Calculations on an isolated neutral Sc–Sb atom pair (lowest electronic state found, head-on collision, by centre-of-mass energy) with scalar-relativistic r²SCAN (remark: not checked against measurements) yield a distance of closest approach (at 1000 eV) of 0.607 Å and a distance of closest approach (at 3000 eV) of 0.4177 Å.

Calculations on an isolated neutral Ar–Os atom pair (lowest electronic state found, head-on collision, by centre-of-mass energy) with scalar-relativistic ωB97M-V (remark: not checked against measurements; lacks spin-orbit coupling, which matters here) yield a distance of closest approach (at 1 eV) of 2.352 Å, a distance of closest approach (at 3 eV) of 1.945 Å, a distance of closest approach (at 10 eV) of 1.634 Å, a distance of closest approach (at 30 eV) of 1.361 Å and a distance of closest approach (at 100 eV) of 1.076 Å.